HSE06 on r2SCAN geometries predicts that a Ga atom (bonded to 6 O at 1.95 to 2.08 Å) in amorphous In-Ga oxide (In:Ga = 1:5) (defect-free, quenched sample 7) (remark: such values missed their lab check; a learned potential made the glass) has a ⁷¹Ga QCC (C_Q) of 15.2 MHz.

DFT-r2SCAN predicts that a Ga atom (bonded to 4 O at 1.81 to 1.85 Å) (the highest in coupling of 3 such) in amorphous gallium zinc oxide with an atomic Ga:Zn ratio of 5:1 (quenched structure 6, no defects) (remark: such values missed their lab check; a learned potential made the glass; the sign means little, as η is near 1) has a ⁷¹Ga QCC (C_Q) of 14.0 MHz and a quadrupolar asymmetry of 0.95.

LAK on r2SCAN geometries gives a Ga atom (bonded to 5 O; 3.73 Å from the defect) at interstitial H (charge -1; as a hydroxyl; nearest metals Ga at 2.3 Å, In at 2.5 Å, In at 2.5 Å, In at 2.8 Å and Ga at 3.1 Å) in amorphous In-Ga oxide (In:Ga = 1:2) (remark: such values missed their lab check; a learned potential made the glass; metals trap two of the electrons, and in HSE06 such forms are almost never as stable as charge +1; includes a lasting rearrangement of the glass) a ⁷¹Ga QCC (C_Q) of -20.9 MHz.

HSE06 on r2SCAN geometries predicts that a Ga atom (bonded to 5 O at 1.89 to 2.07 Å) in a-In–Ga–Zn–O with cation ratio In:Ga:Zn = 2:3:1 (quenched structure 7, no defects) (remark: such values missed their lab check; a learned potential made the glass) has a ⁷¹Ga QCC (C_Q) of -21.2 MHz.

HSE06 on r2SCAN geometries predicts that a Ga atom (bonded to 4 O at 1.83 to 1.91 Å) in amorphous gallium zinc oxide with an atomic Ga:Zn ratio of 2:1 (quenched structure 8, no defects) (remark: such values missed their lab check; a learned potential made the glass) has a ⁷¹Ga QCC (C_Q) of 21.8 MHz.

DFT-r2SCAN predicts that a Ga atom (bonded to 4 O at 1.82 to 1.88 Å) (the lower in coupling of 2 such) in a-Ga₂O₃ (quenched structure 6, no defects) (remark: such values missed their lab check; a learned potential made the glass; the sign means little, as η is near 1) has a ⁷¹Ga QCC (C_Q) of -11.4 MHz and a quadrupolar asymmetry of 0.92.

DFT-r2SCAN gives a Ga atom (bonded to 4 O; to 5 O without the defect; 2.10 Å from the defect) at an O vacancy holding one H (charge +1; as H on metal; the missing O was bonded to 1 Ga and 3 Zn; nearest metals Zn at 2.0 Å, Zn at 2.0 Å, Ga at 2.1 Å, Zn at 2.1 Å and Ga at 3.2 Å) in amorphous Ga-Zn oxide (Ga:Zn = 1:1) (remark: such values missed their lab check; a learned potential made the glass) a ⁷¹Ga QCC (C_Q) of -20.5 MHz and a quadrupolar asymmetry of 0.65.

LAK on r2SCAN geometries predicts that a Ga atom (bonded to 4 O and 1 H; to 5 O without the defect; 1.79 Å from the defect) at an O vacancy holding one H (charge +1; as H on metal; the missing O was bonded to 1 In and 2 Ga; nearest metals Ga at 1.8 Å, Ga at 2.0 Å, In at 2.6 Å, In at 3.3 Å and In at 3.3 Å) in amorphous indium gallium oxide with an atomic In:Ga ratio of 2:1 (remark: such values missed their lab check; a learned potential made the glass) has a ⁷¹Ga QCC (C_Q) of 25.9 MHz.